First-principles data

Compound  Space group  Method  Result
NiNb4Te4  #55  r2SCAN+rVV10  spin polarization of the current (negative for minority spin) 0.00 %; plasma frequency anisotropy ω_p,max/ω_p,mid 5.0
In3Sn3Sb2  #115  r²SCAN  spin polarization of the current (negative for minority spin) 0.00 %; smallest unscreened plasma frequency for any polarisation direction 1.63 eV; maximum plasma frequency over all directions 2.89 eV; ρλ 55.7 10⁻¹⁶ Ω m²; ρλ along the best axis 42.3 10⁻¹⁶ Ω m²; ρ_0λ along the worst transport axis 152.1 10⁻¹⁶ Ω m²
CuSi2  #225  r²SCAN  spin polarization of the current (negative for minority spin) 0.00 %; smallest unscreened plasma frequency for any polarisation direction 8.84 eV; maximum plasma frequency over all directions 8.84 eV; ρλ 7.5 10⁻¹⁶ Ω m²; ρλ along the best axis 7.5 10⁻¹⁶ Ω m²; ρ_0λ along the worst transport axis 7.5 10⁻¹⁶ Ω m²
NaCaIn4N4  #10  r2SCAN+rVV10  spin polarization of the current (negative for minority spin) 0.00 %; rms Fermi velocity 1.17 10⁵ m/s; smallest unscreened plasma frequency for any polarisation direction 0.64 eV; ρλ 85.1 10⁻¹⁶ Ω m²; ρλ along the best axis 51.7 10⁻¹⁶ Ω m²; ρ_0λ along the worst transport axis 159.3 10⁻¹⁶ Ω m²
Cu5Te4  #25  r²SCAN  spin polarization of the current (negative for minority spin) 0.00 %; smallest unscreened plasma frequency for any polarisation direction 0.92 eV; maximum plasma frequency over all directions 4.95 eV; ρλ 19.2 10⁻¹⁶ Ω m²; ρλ along the best axis 12.8 10⁻¹⁶ Ω m²; ρ_0λ along the worst transport axis 289.0 10⁻¹⁶ Ω m²
In4Ga  #87  r2SCAN+rVV10  spin polarization of the current (negative for minority spin) 0.00 %; rms Fermi velocity 15.11 10⁵ m/s; smallest unscreened plasma frequency for any polarisation direction 9.74 eV; ρλ 8.0 10⁻¹⁶ Ω m²; ρλ along the best axis 8.0 10⁻¹⁶ Ω m²; ρ_0λ along the worst transport axis 8.1 10⁻¹⁶ Ω m²
NiAs-type ScTe  #194  r2SCAN+rVV10  spin polarization of the current (negative for minority spin) 0.00 %; rms Fermi velocity 3.83 10⁵ m/s; smallest unscreened plasma frequency for any polarisation direction 2.76 eV; ρλ 19.1 10⁻¹⁶ Ω m²; ρλ along the best axis 12.4 10⁻¹⁶ Ω m²; ρ_0λ along the worst transport axis 26.2 10⁻¹⁶ Ω m²
BeTa4Te4  #55  r²SCAN  spin polarization of the current (negative for minority spin) 0.00 %; smallest unscreened plasma frequency for any polarisation direction 0.76 eV; maximum plasma frequency (r2SCAN) 3.48 eV; ρλ 38.9 10⁻¹⁶ Ω m²; ρλ along the best axis 15.6 10⁻¹⁶ Ω m²; ρ_0λ along the worst transport axis 165.4 10⁻¹⁶ Ω m²